Simulation summary

Crystal & Space group & Theory & Result \\
\hline
Sc$_{2}$AlN$_{3}$ & P2$_{1}$/m & r2SCAN & theoretical smallest direct gap 0.823 eV \\
Al$_{2}$BP$_{2}$As & P3m1 & PBEsol & electron band mass 0.34 m0 \\